Q: What does PBEsol+DMFT give for manganese aluminum in Pm-3m, No. 221?
A: The largest lasting moment of a d shell in the paramagnet is 2.487 μB and the largest instantaneous moment of a d shell is 2.916 μB.

Q: What does PBEsol+DMFT give for the AlRu2Si (110) surface in P4/mmm, No. 123 (4.1 Å thick film)?
A: The largest lasting moment of a d shell in the paramagnet is 0.161 μB, the largest instantaneous moment of a d shell is 1.447 μB and the mass enhancement of the quasiparticles is 1.233.

Q: What does PBEsol+DMFT give for the D03 Fe3Ge (110) surface (4.0 Å thick film)?
A: The largest lasting moment of a d shell in the paramagnet is 2.549 μB and the largest instantaneous moment of a d shell is 2.756 μB.

Task: estimate the PBEsol+DMFT result for trizinc divanadate in Cmce, No. 64.
Answer: largest lasting moment of a d shell in the paramagnet 0.000 μB and largest instantaneous moment of a d shell 1.475 μB